Simulation summary

- NaF in Fm-3m, on the lattice of AgF: GGA-PBEsol calculated direct band gap 5.433 eV [expt.: unstrained NaF (NaCl structure, Fm-3m): band gap = 11.6 eV]
- Sc2Se2Te, nanosheet: PBE+SOC wavenumber of the lowest-lying optical phonon at the Brillouin zone centre (negative if imaginary) 55.51 1/cm